When Al2Cu3Au [#141] is calculated with PBEsol, the density of electronic states g(E) within roughly 0.4 eV on either side of the Fermi level is 0.223 states/eV per atom, the VRH shear modulus G is 59.54 GPa, the E_Hill is 157.6 GPa, the elastic constant C11 is 188.7 GPa, the elastic constant C12 is 145.2 GPa and the elastic constant C13 is 112.0 GPa.

We ran PBEsol on a (110) slab of IrRb2O2F4 [#12] (5.2 Å film) and found that its calculated electronic band gap is 0.0 eV.

When CaY8 [I4/mmm] is calculated with HSE06, the calculated electronic band gap is 0.0 eV.

When a neutral missing sulfur atom (VS) (site 2 of 2) in Zn7S4Se3 [#146] (28-atom cell, from the pure elements) is calculated with PBEsol, the defect formation enthalpy ΔHf is 3.7 eV.

We ran HISS on a (001) slab of InAg2 [#62] (13.2 Å film) and found that its vacuum work function is 4.2 eV.

When a neutral missing germanium atom (VGe) (next to 3 Au and 1 Ge) in Au5Ba4Ge3 [#8] (36-atom cell) is calculated with PBEsol, the density of electronic states g(E) within roughly 0.4 eV on either side of the Fermi level is 0.412 states/eV per atom.

We ran PET-MAD-S 1.6 (machine-learned potential) on the (110) surface of BaLa2Zn3 [P4/mmm] (10.7 Å film) and found that its surface energy γ is 0.7 J m-2.

We ran vdW-DF-cx on a (11-20) slab of Pt3Rh [#166] (4.1 Å film) (remark: doubtful: it includes the strain energy of another functional's geometry) and found that its surface energy γ is 2.8 J m-2.

When a (101) slab of Ga2Co3Fe [#123] (5.4 Å film) is calculated with PBEsol+SOC, the density of electronic states g(E) within roughly 0.2 eV on either side of the Fermi level is 0.849 states/eV per atom, the maximum site-projected spin moment is 2.727 μB and the largest absolute orbital contribution to an atom's magnetic moment is 0.115 μB.

When a neutral missing silicon atom (VSi) (9-fold site) in Rh6HfSi4 [#187] (33-atom cell, from the pure elements) is calculated with r2SCAN (remark: doubtful), the defect formation enthalpy ΔHf is 3.9 eV.

When a neutral missing hafnium atom (VHf) (next to 6 Se) in Zr2Hf3S6Se4 [#156] (45-atom cell) is calculated with LDA (remark: doubtful: the moment doesn't fit the electron count, so bands are partly filled on this k-mesh), the net spin magnetic moment per cell is 1.017 μB and the maximum site-projected spin moment is 0.153 μB.

When a neutral Te vacancy (site 1 of 4) in Sn2Ge3SeTe4 [Cm] (30-atom cell) is calculated with HSE06, the calculated ε(lowest unoccupied) − ε(highest occupied) is 0.000 eV.

We ran PBEsol on a (11-20) slab of Sn2InAu [#160] (8.7 Å film) and found that its vacuum work function is 4.1 eV.

When a (110) slab of silver astatide [#216] (7.0 Å film) is calculated with HSE06, the surface energy γ is 0.1 J m-2.

When a (100) slab of Ca5S4Se [#12] (11.6 Å film) is calculated with HSE06, the calculated electronic band gap is 1.7 eV.

We ran MACE-MPA-0 (machine-learned potential) on Sb substituting for Sn in Cu2HgSnTe4 [I-42m] (1 in 4) and found that its ΔE_sub is 0.7 eV.

We ran PBEsol on a (110) slab of Mo5Ta4 [#139] (20.3 Å film) and found that its calculated electronic band gap is 0.0 eV.

We ran r²SCAN0 on a neutral missing fluorine atom (Va_F) (site 5 of 5) in VHf2NaF11 [#12] (30-atom cell) and found that its calculated largest Eg near the Fermi energy is 5.178 eV, its calculated ε(lowest unoccupied) − ε(highest occupied) is 3.344 eV, its net spin magnetic moment per cell is 7 μB and its maximum site-projected spin moment is 2.840 μB.

When Be4SiGe3P2Sb2As4 [#1] is calculated with HSE06 (remark: doubtful: it includes the strain energy of another functional's geometry), the mixing enthalpy with respect to P1 Be2Ge2PSbAs2 and P1 Be2Si2PSbAs2 is 0.464 meV/atom.

We ran PBEsol+SOC on a (100) slab of PrSF [#129] (3.9 Å film) and found that its surface energy γ is 0.6 J m-2.

We ran SOGGA on neutral interstitial zirconium (Zr_i) in Ru12Zr2Si7 [#174] (42-atom cell, from the pure elements) (remark: doubtful: it includes the strain energy of another functional's geometry) and found that its defect formation enthalpy ΔHf is 2.5 eV.

When a sheet of GeTiSe3 [R-3] (1 layer) is calculated with r²SCAN+rVV10 (remark: doubtful: the cells may differ in a second way, such as a distortion that only some of them made, so their differences needn't come from the stated change), the energy of cleavage is 0.3 J m-2.

We ran rev-vdW-DF2 on SnAu5As2 [#71] and found that its density of electronic states g(E) within roughly 0.4 eV on either side of the Fermi level is 0.388 states/eV per atom.

We ran PBEsol on the (101) surface of AgF2 [I4/mcm] (11.1 Å film) (remark: doubtful: the cells may differ in a second way, such as a distortion that only some of them made, so their differences needn't come from the stated change) and found that its surface energy γ is 0.3 J m-2.